Ge₂In₂STe₄ (space group #8), at 2 GPa by DFT-LDA -> cell volume per atom 26 Å³ per atom